Simulation summary

Chevrel-phase BaMo₆S₈
functional: r2SCAN meta-GGA
density: 5.33 g/cm³
energy above competing phases: -12 meV/atom
cohesive energy: 5.01 eV/atom
states at Fermi level: 0.20 per eV per atom